When Sc6As5Se (010) (#12) (5.7 Å slab) is calculated with r2SCAN+rVV10+SOC, the density of states within about 0.2 eV of the Fermi level is 0.464 states/eV per atom.

When TaRu2Fe (#225) is calculated with PBEsol+SOC, the density of states within about 0.2 eV of the Fermi level is 0.661 states/eV per atom, the largest spin moment on one atom is 3.135 μB and the largest orbital moment on one atom, in size is 0.087 μB.

We ran r2SCAN on ZnSnSbBi (R3m) and found that its density of states within about 0.2 eV of the Fermi level is 0.161 states/eV per atom and its mean Fermi velocity is 5.518 10⁵ m/s.

When the (10-11) surface of V5Co8 (R-3m) (7.8 Å film) is calculated with PBEsol (remark: doubtful: the cells may be in different spin or electronic states, so their differences needn't come from the stated change), the density of states within about 0.2 eV of the Fermi level is 1.350 states/eV per atom and the spin polarisation near the Fermi level is -20.34 %.

We ran r2SCAN on Ni4Au3 (#139) and found that its density of states within about 0.2 eV of the Fermi level is 0.782 states/eV per atom, its spin polarisation near the Fermi level is -59.91 % and its largest spin moment on one atom is 0.750 μB.

When AgCu4 (110) (#139) (3.8 Å slab) is calculated with PBEsol (remark: doubtful), the density of states within about 0.2 eV of the Fermi level is 0.411 states/eV per atom.

We ran r2SCAN on Ga2Al (001) (#123) (18.4 Å slab) and found that its density of states within about 0.2 eV of the Fermi level is 0.314 states/eV per atom.

When the (110) surface of RuB (I41md) (6.0 Å film) is calculated with optPBE-vdW, the density of states within about 0.2 eV of the Fermi level is 0.769 states/eV per atom.

When the (110) surface of Nb8In (I4/mmm) (6.9 Å film) is calculated with HSE06, the density of states within about 0.2 eV of the Fermi level is 1.099 states/eV per atom.

We ran PBEsol on Mg4Au3As (10-10) (#166) (5.3 Å slab) and found that its density of states within about 0.2 eV of the Fermi level is 0.273 states/eV per atom.

When VW2Cr3 (#123) is calculated with HSE06, the density of states within about 0.2 eV of the Fermi level is 0.497 states/eV per atom.

We ran r2SCAN on a (110) film of Ca2YZn3 (about 8 Å thick, with Ba for the outermost Ca) (remark: doubtful) and found that its density of states within about 0.2 eV of the Fermi level is 0.712 states/eV per atom.

We ran r2SCAN on Nb2WCrC2 (110) (#99) (11.1 Å slab) and found that its density of states within about 0.2 eV of the Fermi level is 0.582 states/eV per atom.

When the (100) surface of TaIr2Cu (I4/mmm) (4.0 Å film) is calculated with r2SCAN+SOC, the density of states within about 0.2 eV of the Fermi level is 0.821 states/eV per atom.

We ran LDA on a (001)-oriented film of IrGeSe (around 14 Å in thickness, indices relative to the ordered structure's axes, outermost Se exchanged for S) and found that its density of states within about 0.2 eV of the Fermi level is 0.239 states/eV per atom.

We ran BLYP on the (10-10) surface of Ca2MgRh3 (P63/mmc) (14.2 Å film) and found that its density of states within about 0.2 eV of the Fermi level is 0.831 states/eV per atom.